We ran PET-MAD-S 1.6 (machine-learned potential) on CuAlS₂ (copper aluminum sulfide) (P4₂/m) and found that its formation energy per atom is -0.84 eV/atom.